## NiVF4 [Cmmm]
r2SCAN+U results
largest site-resolved magnetic moment: 2.26 Bohr magnetons
spontaneous magnetization: 0.16 T
energy change from FM to the most stable non-FM ordering: -30 meV per magnetic atom

## P2O5 [Fdd2]
DD-r2SCANH results
calculated band gap: 10.47 eV
lab value: P2O5 (amorphous): optical gap = 8.6 eV (UV absorption edge)